tetragonal VIr3In2(110) surface (space group P4/mmm), slab thickness = 6.2 Å / SevenNet-0 (machine-learned potential) / γ_surf 1.30 J/m^2
Cu2AlTeSe2 (space group Cmc21), (110) surface, 11.9 Å film / WC / work function φ 5.29 eV
hexagonal Pd6Ge2S(10-10) surface (space group P-62m), slab thickness = 6.0 Å / HSE12s (remark: doubtful: it includes the strain energy of another functional's geometry) / γ_surf 1.36 J/m^2
Ti2Ni (space group Fd-3m), Hf substituting for Ti (6-fold site), 1 in 16 / r2SCAN+rVV10 / N(E) within ~0.4 eV of EF 1.171 states/eV per atom
HfPdSi (space group Pnma), Bi substituting for Si, 1 in 8 / HSE06 / calculated electronic gap between occupied and empty levels 0.000 eV
Pt5AlSi (space group P4/mmm), Ga substituting for Al, 1 in 4 / PBEsol / substitutional energy 1.10 eV
MgTe (space group R-3m), sheet, 1 layer / HSE06+D3 / calculated E_gap 3.76 eV; vs expt.: bulk MgTe (phase not stated): band gap 3.49 eV
cubic Ti2MoAu (space group Fm-3m), neutral gold vacancy defect, calculated in a cell of 32 atoms / HSE06 / N(E) within ~0.4 eV of EF 0.558 states/eV per atom